Simulation summary

amorphous HfO2 surface with a starting OH density of 6.7 nm⁻², of which 0.8 nm⁻² has been replaced by fluorine, lateral cell area of 1.20 nm²
functional: r2SCAN+rVV10
remark: one patch of a glass that a learned potential made
mean net atomic charge (Bader) before modification, surface Hf that gains 1 added F neighbours: 2.74 e
⟨q_Bader⟩ after modification, surface Hf coordinated by 1 added F: 2.76 e
d_bb(Hf–O), mean over intact back bonds, before modification, surface Hf bonded to 1 added F: 2.186 Å
post-modification average Hf–O back-bond distance (unbroken bonds) at surface Hf sites with 1 added F: 2.177 Å